First-principles data

We ran the mean of r2SCAN and BEEF-vdW on chemisorbed O on 1 ML Pt/Ir(111) strained by +2% and found that its O chemisorption energy at 1/4 ML is -0.79 eV, its adsorption energy of oxygen on increasing the coverage from 1/4 to 1/2 ML is -0.34 eV, its O adsorption energy (θ = 1/2 → 1 ML) is 0.69 eV, its work function shift at 1/4 ML coverage is 0.39 eV, its perpendicular O vibrational frequency at 1/4 ML is 446 1/cm and its layer inversion energy for the two outermost layers under adsorbed oxygen is -0.038 eV per atom.
When O* on strained Ta(110) (ε = -2%) is calculated with BEEF-vdW (Quantum ESPRESSO, free layers: 2, k points: 12, layers: 4), the O chemisorption energy at 1/4 ML is -4.79 eV and the work function shift at 1/4 ML coverage is -0.21 eV.
We ran the mean of r2SCAN and BEEF-vdW on oxygen on a monolayer of Pd on Rh(111) and found that its O chemisorption energy at 1/4 ML is -0.98 eV, its adsorption energy of oxygen on increasing the coverage from 1/4 to 1/2 ML is -0.26 eV, its O adsorption energy (θ = 1/2 → 1 ML) is 1.03 eV, its work function shift at 1/4 ML coverage is 0.86 eV, its perpendicular O vibrational frequency at 1/4 ML is 460 1/cm and its layer inversion energy for the two outermost layers under adsorbed oxygen is -0.15 eV per atom.
When a (20-21) grain boundary in Ru with O in hole 3 is calculated with r2SCAN (CP2K, on a learned potential's structure, mesh ang: 28, transmission mesh ang: 130), the RA is 0.573 fΩ m².
We ran kinetic Monte Carlo on BEEF-vdW (VASP, hop ceiling: 3) on chemisorbed oxygen on Ir(111) dosed at 280 K with 50 L of O2 and found that its surface coverage of O atoms is 0.53 ML.
We ran HSE06 (CP2K, on relaxed structures, arrangements: 3) on the Si(0)-Si(+2)-NH diffusion step of Ge at the (001)-oriented Si/SiO2 interface (NH instead of O, structural model A, entry no. 19, 2.35 Å Si-Si bond, 139° Si-O-Si angle) and found that its ΔE of the hop is -0.330 eV.
We ran HSE06 (CP2K, on a learned potential's structure, auxiliary basis: admm-tz2p, spin orbit: False) on germanium diffusion along the Si²⁺–O–Si³⁺ bridge (across site 12, ∠Si–O–Si = 134°) in Si(110)/SiO2 interface model D and found that its E_mig is 0.68 eV.
We ran HSE06 with spin–orbit coupling on Al for Si in plane 3 (site 1, with 4 Si as neighbours) at a contact of amorphous Ti0.50Si0.50 on Si, sample 2 and found that its segregation energy with respect to a bulk site is -1.35 eV and its change in n-type Schottky barrier height is 0.275 eV.